Calculated properties

## 2H-WSe2 [P63/mmc], +1.6% uniaxial strain along [1-100]
B3PW91 results
calculated band gap: 1.77 eV
experiment: WSe2 (P63/mmc): band gap 1.2 eV (n-type)

## ZrVC2 [P4/mmm]
PW91 results
calculated band gap: 0.00 eV

## ordered In0.25Ga0.75Se [P3m1, no. 156]
PET-MAD-S 1.6+D3(BJ) (machine-learned potential) results
remark: without LO-TO splitting
top optical phonon: 298 cm⁻¹

## Au2AgSb [Amm2]
r2SCAN results
calculated band gap: 0.00 eV

## HgPb3STe3 [Pmm2, no. 25]
PET-OMat-S (machine-learned potential) results
shear modulus (Hill average): 13.91 GPa
Young's modulus (Hill average): 35.67 GPa

## Ga4TeSe2S [R3m, no. 160], +2.4% biaxial strain in the (0001) plane, other dimensions held
PBE+D3(BJ) results
mean electron mass: 0.11 electron masses

## calcite-type cobalt(II) carbonate
PBE results
net moment: 0.00 μB per atom

## Ta3AlC2 [P63/mmc], +2% uniaxial strain along [0001]
rev-vdW-DF2 results
density of states within about 0.4 eV of the Fermi level: 0.187 states/eV per atom

## Ni2Sn [P63/mmc, no. 194]
PBEsol results
remark: without LO-TO splitting
top optical phonon: 262 cm⁻¹

## GaB3N3P [Cm]
PBE+D3(BJ) results
volume: 11.4 Å³ per atom

## NiAg [R-3m, no. 166]
EAM (force field) results
remark: without LO-TO splitting
top optical phonon: 225 cm⁻¹

## 2H-tin(IV) sulfide [P-3m1, no. 164], -3% uniaxial strain along [11-20], other dimensions held
PBE+D3(BJ) results
calculated smallest direct gap: 1.837 eV
experiment: unstrained SnS2 (CdI2 type, P-3m1): smallest direct gap 2.88 eV (single crystal, forbidden direct transitions, optical absorption)